First-principles data

[r2SCAN+rVV10] Fm-3m Cu(100) with an I4/mcm Fe2B(101) overlayer, fit 2: work of separation per unit area = 3.52 J/m², shortest nearest-neighbour distance across the interface = 2.10 Å, contact potential difference Φ(Fe2B) − Φ(Cu) = -0.411 eV
[r2SCAN+rVV10] Pm-3m LaZn(110) with a P63/mmc Ti2AlC(0001) overlayer, fit 2: work of separation per unit area = 2.76 J/m², shortest nearest-neighbour distance across the interface = 2.72 Å, contact potential difference Φ(Ti2AlC) − Φ(LaZn) = 1.67 eV
[r2SCAN+rVV10] P63mc ZnO(0001)B with a F-43m GaN(111)A overlayer: work of separation per unit area = 4.55 J/m², shortest nearest-neighbour distance across the interface = 1.90 Å
[r2SCAN+rVV10] F-43m AlSb(110) with a Pnma Ni2Si(001) overlayer (remark: this method failed a lab check: work of separation): work of separation per unit area = 2.14 J/m²